DFT results

amorphous In-Ga-Zn oxide (In:Ga:Zn = 2:1:1), Ga atom (neighbours O at 1.85, 1.89, 2.01 and 2.16 Å; nearest metal In at 3.00 Å; 1.78 Å from the defect) with the most spin in its sphere at an O vacancy (charge +1; the missing O was bonded to 1 In, 1 Ga and 1 Zn; nearest metals Ga at 1.8 Å, In at 2.3 Å, Zn at 2.6 Å, Ga at 3.4 Å and Zn at 3.5 Å) | r²SCAN (remark: a learned potential made the glass; it may ionize in a larger cell; this form is never the stable one in HSE06) | l = 0 component of the spin population in the atom's PAW augmentation sphere: 0.093 electrons | l = 1 projected spin population in the atom's PAW augmentation sphere: 0.082 electrons | on-site d spin population (PAW sphere): 0.003 electrons